Computed values

crystal; symmetry; system; functional; charge-state transition level (+/0) referenced to the VBM [eV]; dε(+1/0)/dP, referenced to the VBM [meV/GPa]; ∂(E_CBM − ε(+1/0))/∂P [meV/GPa]
diamond cubic Si; Fd-3m; As on Si's site next to a vacancy of Si, in its lowest form at each charge; hybrid DFT (HSE06); 0.20; -22; 5